Relaxed structures from a DFT study of F on O's site next to Zr on Hf's site in HfO2 (Pca21); on the O site with 3 Hf at a mean 2.10 Å

They can include metastable forms, forms that only their symmetry keeps from distorting, and reference structures, such as a clean host or a free molecule. Many lattices were held, and may come from another functional. Learned potentials proposed many of the starting structures, and made any amorphous part.

A supercell with the defect (1 F, 47 Hf, 95 O and 1 Zr atoms, net moment 1 μB), relaxed in HSE06:
144
Lattice="-5.2461 -10.0602 5.0588 -5.2461 5.0301 -10.1176 5.2461 -5.0301 -10.1176" pbc="T T T"
Hf -0.135 -1.118 -17.791
O -1.398 -4.857 -16.457
O -1.429 0.108 -16.446
O -3.284 -2.846 -15.891
F -0.686 -2.163 -15.893
Hf -2.435 -6.189 -15.171
Zr 0.305 -3.952 -15.063
Hf -2.542 -1.127 -15.131
O -3.847 -5.222 -13.913
O -1.255 -4.874 -13.866
O -3.853 -0.175 -13.899
O -1.229 0.184 -13.921
O -4.545 -7.894 -13.373
O -1.923 -7.223 -13.367
O -4.519 -2.847 -13.379
O -1.897 -2.18 -13.402
O 0.725 -2.866 -13.314
Hf -2.801 -8.882 -12.639
Hf -5.418 -6.203 -12.647
Hf -0.191 -6.229 -12.61
Hf -2.785 -3.87 -12.647
Hf 2.44 -3.877 -12.649
Hf -0.182 -1.168 -12.628
Hf -2.797 1.193 -12.63
O -4.072 -10.223 -11.398
O -1.418 -9.875 -11.388
O -4.032 -5.22 -11.38
O -1.411 -4.844 -11.357
O 3.842 -4.845 -11.383
O -4.031 -0.189 -11.385
O -1.409 0.184 -11.388
O 1.21 -5.221 -11.336
O -5.966 -7.222 -10.854
O -3.332 -7.888 -10.829
O -0.715 -7.21 -10.799
O -3.328 -2.857 -10.84
O 1.924 -2.861 -10.819
O -5.954 -2.174 -10.836
O -0.71 -2.172 -10.835
O -3.328 2.172 -10.841
Hf -2.444 -11.236 -10.118
Hf -5.078 -8.882 -10.108
Hf 0.18 -8.893 -10.106
Hf -2.451 -6.201 -10.095
Hf 2.788 -6.199 -10.104
Hf -5.065 -3.852 -10.108
Hf 0.177 -3.852 -10.096
Hf -2.456 -1.173 -10.107
Hf -5.078 1.17 -10.119
O -3.85 -10.262 -8.859
O -1.216 -9.862 -8.851
O -6.458 -4.846 -8.861
O 4.041 -4.822 -8.868
O -3.847 -0.176 -8.857
O -6.466 0.192 -8.86
O -1.214 0.183 -8.864
O -3.837 -5.212 -8.846
O 1.419 -5.215 -8.82
O -1.21 -4.843 -8.837
O -1.908 -12.239 -8.325
O -4.54 -7.892 -8.312
O 0.715 -7.888 -8.299
O -7.159 -7.196 -8.308
O -1.924 -7.195 -8.282
O 3.352 -7.188 -8.273
O -4.538 -2.854 -8.299
O 0.708 -2.856 -8.288
O -7.156 -2.172 -8.31
O -1.918 -2.167 -8.303
O -4.55 2.185 -8.331
Hf -0.178 -11.231 -7.589
Hf -2.799 -8.893 -7.584
Hf 2.461 -8.894 -7.586
Hf -5.413 -6.196 -7.585
Hf -0.176 -6.206 -7.576
Hf -8.04 -3.854 -7.588
Hf -2.8 -3.847 -7.564
Hf 2.447 -3.848 -7.564
Hf -5.42 -1.16 -7.572
Hf -0.178 -1.16 -7.586
Hf -2.799 1.191 -7.592
O -4.034 -10.246 -6.323
O 1.218 -10.232 -6.326
O -1.409 -9.872 -6.327
O -9.27 -5.213 -6.328
O -4.032 -5.222 -6.319
O 1.185 -5.204 -6.298
O -6.647 -4.84 -6.332
O -1.414 -4.84 -6.313
O -3.959 -0.243 -6.331
O -1.388 0.222 -6.328
O -3.354 2.275 -5.899
O -0.704 -12.22 -5.782
O -3.325 -7.895 -5.775
O -5.951 -7.206 -5.792
O -0.692 -7.202 -5.769
O -8.569 -2.851 -5.784
O 1.92 -2.872 -5.756
O -5.942 -2.169 -5.766
O -0.711 -2.154 -5.78
O -3.32 -2.875 -5.742
Hf 0.181 -13.895 -5.08
Hf -2.453 -11.236 -5.054
Hf 0.179 -8.889 -5.053
Hf -7.68 -6.202 -5.068
Hf -2.449 -6.207 -5.053
Hf -5.071 -8.883 -5.05
Hf -5.068 -3.854 -5.039
Hf 0.142 -3.833 -5.043
Hf -2.445 -1.151 -5.047
O -3.838 -10.249 -3.796
O -1.209 -9.87 -3.798
O -9.09 -5.223 -3.808
O -3.837 -5.241 -3.792
O -6.471 -4.853 -3.802
O -1.215 -4.855 -3.79
O -1.219 0.174 -3.795
O -3.872 -0.358 -3.682
O -7.145 -7.207 -3.281
O -1.921 -12.227 -3.243
O -4.538 -7.896 -3.242
O -1.913 -7.21 -3.244
O -4.572 -2.923 -3.197
O 0.706 -2.858 -3.237
O -1.9 -2.197 -3.242
Hf -2.795 -8.892 -2.523
Hf -5.419 -6.203 -2.528
Hf -0.184 -6.213 -2.514
Hf -2.804 -3.861 -2.522
Hf -0.179 -1.175 -2.514
O -4.024 -10.255 -1.265
O -1.402 -9.877 -1.267
O -4.031 -5.226 -1.258
O -1.41 -4.846 -1.264
O -3.326 -7.899 -0.714
O -5.943 -7.193 -0.717
O -3.321 -2.864 -0.702
O -0.706 -2.161 -0.7
Hf -2.451 -11.228 0.004
Hf -5.073 -8.885 0.004
Hf -2.452 -6.207 0.007
O -3.839 -10.249 1.262
O -3.84 -5.225 1.266
O -4.539 -7.892 1.816
